Task: estimate the r²SCAN result for Ag1 Ni1 S3 Ti1 (#11).
Answer: magnetisation μ0M 0.084 T and degree of spin polarisation at the Fermi energy -70 %